Compound & Case & Method & Remark & Result \\
\hline
interstitial O atom beneath the Pt(111) surface & weakest-bound of 2 O_ads per cell (4.2 nm⁻²) taken to its lowest-energy site with depth between 2.15 and 4.3 Å, the rest remaining O_ads & rev-vdW-DF2 & - & largest displacement of a host atom (in the cell, from all its O atoms together) 0.55 Å; strain energy of the host lattice (in the cell, from all its O atoms together) 1.99 eV \\
the reaction Ni(iPr-amd)2* + H* → Ni(iPr-amd)* + HiPr-amd* on Ni/Si-terminated NiSi(111) precovered with 2.6 H per nm² & 1.54 nm² cell, HiPr-amd: N,N'-diisopropylacetamidine, iPr-amd: N,N'-diisopropylacetamidinate & harmonic transition-state theory on optB88-vdW//rev-vdW-DF2 & the same calculation in rev-vdW-DF2 missed its lab check on clean surfaces' barriers; the layer rearranges into a higher form than its reference, and a lower one may exist; a lower path may have been missed; may be too fast, as any rise to the separated fragments isn't counted & log10 of the forward rate constant in s⁻¹ (200 °C, per site at unit coverages) 5.4; log10 of the forward rate constant in s⁻¹ (300 °C, per site at unit coverages) 6.7; log10 of the forward rate constant in s⁻¹ (400 °C, per site at unit coverages) 7.6 \\
reaction Co(iPr-amd)2* → Co(CH3CH(CH3)NC(CH2)NCH(CH3)CH3)(iPr-amd)* + H* on Si-terminated CoSi2(111) precovered with 4.0 I per nm² & 1.49 nm² cell, iPr-amd: N,N'-diisopropylacetamidinate & harmonic transition-state theory on RPBE//rev-vdW-DF2 & any barrier to entering the layer is left out; may be too fast, as any rise to the separated fragments isn't counted; may be bound too weakly, as this method favours another spin & log10 of the reaction probability per collision from the gas (300 °C, if the layer doesn't block it) -35.1 \\
amorphous InGaZnO4 capped with amorphous HfO2 & Ga atom (bonded to 4 O at 1.82 to 1.91 Å; 3.2 Å from the defect's centre; 4.0 Å into the amorphous InGaZnO4 from the interface) at an O vacancy (charge 0; 2.4 Å into the amorphous InGaZnO4 from the interface) in a stack & r2SCAN ΔSCF on HSE06 geometries & atoms' shifts narrowly missed their lab check; one small model of the interface; includes a wider rearrangement of the stack; atoms move off their sites & core-level Ga 2p binding-energy shift (relative to the mean line inside the amorphous InGaZnO4 without the defect) 0.17 eV \\